[HSE06 hybrid DFT] Hg₂ORb₄ (C2/m), (010) facet, 10.7 Å slab (remark: doubtful: it includes the strain energy of another functional's geometry): γ_surf = 0.1 J/m²
[r2SCAN meta-GGA] BeMgTe₄Zn₂ (P3m1), neutral zinc monovacancy (V_Zn) (site 2 of 2), supercell size: 32 atoms: calculated largest gap near E_F = 2.149 eV, calculated gap between the highest occupied and lowest unoccupied levels = 0.000 eV
[r2SCAN meta-GGA] SrNi2Si (Pmmn), (100) surface, 7.9 Å film: γ_surf = 1.4 J/m²
[HSE06 hybrid DFT] RhTa₅ (P4/mmm): average DOS within approximately ±0.4 eV of the Fermi level = 0.648 states/eV per atom
[PET-OMat-S (machine-learned potential)] Cl₄Pa (I4₁/amd), (001) facet, 13.1 Å slab: γ_surf = 0.1 J/m²
[HSE06 hybrid DFT] AuIn₄Ni (P4/mmm), (101) facet, 3.7 Å slab: vacuum work function = 3.9 eV
[PBEsol+DMFT] N₄NbTiZr₂ (P4mm): largest local d moment surviving at long times in the paramagnet = 0.104 μB, largest instantaneous d-shell moment m_inst = 1.606 μB
[BLYP] Au₂Zr, (100) slab, approx. thickness 7 Å, Ag instead of the outermost Au: vacuum work function = 3.1 eV
[HSE06 hybrid DFT] As₅GaIn₄ (I4̄), (100) facet, 9.5 Å slab: valence band maximum below the vacuum level = 4.9 eV
[MS-B86bl] Ge₃Si₃Ti₁₀ (Amm2): average DOS within approximately ±0.4 eV of the Fermi level = 0.661 states/eV per atom
[GGA-PBEsol] AgInLa₄ (P4/mmm), (110) facet, 11.1 Å slab: vacuum work function = 3.2 eV
[r2SCAN+rVV10] Co₂In₄Sc₃ (P6̄): average DOS within approximately ±0.4 eV of the Fermi level = 0.523 states/eV per atom, spin polarization ratio near the Fermi energy = -18.24 %, largest local magnetic moment (spin contribution) = 0.948 μB
[r2SCAN+SOC] D019 Ti3Sn (P63/mmc), (10-11) surface, 10.3 Å film: γ_surf = 2.0 J/m²
[HSEsol] Au₃Cu (R3̄m), (112̄0) facet, 8.5 Å slab: average DOS within approximately ±0.2 eV of the Fermi level = 0.244 states/eV per atom
[vdW-DF-C09] AlCo₂Ti, (100) slab, ca. 9 Å thick, in the ordered crystal's own setting, outermost Al sites occupied by Ni (remark: doubtful: the cells may be in different spin or electronic states, so their differences needn't come from the stated change): vacuum work function = 3.7 eV
[r2SCAN+rVV10] Fe₃RuTa₂ (P6₃/mmc), neutral ruthenium-on-iron antisite defect (Ru_Fe), supercell size: 36 atoms: average DOS within approximately ±0.4 eV of the Fermi level = 0.986 states/eV per atom, spin polarization ratio near the Fermi energy = -0.96 %, net magnetic moment of the simulation cell (spin only) = 39.09 μB, largest local magnetic moment (spin contribution) = 2.550 μB